Computed values

| Formula | Symmetry | Case | Method | Result |
|---|---|---|---|---|
| VNiGe | P6̄m2 | - | PBEsol+DMFT | largest lasting moment of a d shell in the paramagnet 0.700 μB; largest instantaneous moment of a d shell 2.036 μB; mass enhancement of the quasiparticles 1.640 |
| MnRuP₄ | P2/m | - | PBEsol+DMFT | largest lasting moment of a d shell in the paramagnet 1.101 μB; largest instantaneous moment of a d shell 2.060 μB; mass enhancement of the quasiparticles 2.298 |
| Ta₅VPd₂ | P4̄m2 | - | PBEsol+DMFT | largest lasting moment of a d shell in the paramagnet 0.677 μB; largest instantaneous moment of a d shell 2.008 μB; mass enhancement of the quasiparticles 1.217 |
| HfIrNiSi₃ | R3m | - | PBEsol+DMFT | largest lasting moment of a d shell in the paramagnet 0.032 μB; largest instantaneous moment of a d shell 1.015 μB; mass enhancement of the quasiparticles 1.014 |
| MnRuAs₄ | P2/m | - | PBEsol+DMFT | largest lasting moment of a d shell in the paramagnet 2.156 μB; largest instantaneous moment of a d shell 2.683 μB |
| SrRh₂B₂ | Fddd | - | PBEsol+DMFT | largest lasting moment of a d shell in the paramagnet 0.021 μB; largest instantaneous moment of a d shell 1.210 μB; mass enhancement of the quasiparticles 1.032 |
| Rh₄Co₂Al₃Pt₃ | Cmmm | superlattice period 1 + 1 | PBEsol+DMFT | largest lasting moment of a d shell in the paramagnet 0.968 μB; largest instantaneous moment of a d shell 1.659 μB; mass enhancement of the quasiparticles 1.692 |
| HfFeZn2Ag2 | Imm2 | 1 + 1 superlattice | PBEsol+DMFT | largest lasting moment of a d shell in the paramagnet 2.043 μB; largest instantaneous moment of a d shell 2.437 μB |
| VPt₂Ga | P6₃/mmc | - | PBEsol+DMFT | largest lasting moment of a d shell in the paramagnet 0.997 μB; largest instantaneous moment of a d shell 2.165 μB; mass enhancement of the quasiparticles 1.789 |
| molybdenum phosphide | Pnma | - | PBEsol+DMFT | largest lasting moment of a d shell in the paramagnet 0.091 μB; largest instantaneous moment of a d shell 1.739 μB; mass enhancement of the quasiparticles 1.121 |
| MnCo₂Ge | Fm3̄m | - | PBEsol+DMFT | largest lasting moment of a d shell in the paramagnet 3.367 μB; largest instantaneous moment of a d shell 3.553 μB |
| CrHfC₂ | I4₁/amd | - | PBEsol+DMFT | largest lasting moment of a d shell in the paramagnet 1.138 μB; largest instantaneous moment of a d shell 2.206 μB; mass enhancement of the quasiparticles 2.287 |